cubic calcium metagermanate perovskite
functional: LDA (VWN)
computed smallest direct gap: 1.918 eV

Cl2 Cs1 (C2/m)
functional: HSE06
computed smallest direct gap: 4.097 eV